{"compound": "Bi2SSeI2", "system": "sheet", "method": "BLYP", "remark": "doubtful", "E_vac − E_CBM [eV]": 4.11}
{"compound": "niobium tin sulfide Nb2Sn3S10", "space_group": "No. 12", "system": "isolated sheet, number of layers: 1", "method": "TASK", "E_vac − E_CBM [eV]": 5.51}
{"compound": "KAuBr3", "system": "(100) film, about 11 Å thick (on the ordered crystal's own axes)", "method": "BLYP+D3(BJ)", "E_vac − E_CBM [eV]": 4.82}
{"compound": "Tl2SeI4", "space_group": "No. 139", "system": "(101)-oriented surface, slab thickness = 17.6 Å", "method": "r²SCAN+SOC", "E_vac − E_CBM [eV]": 3.91}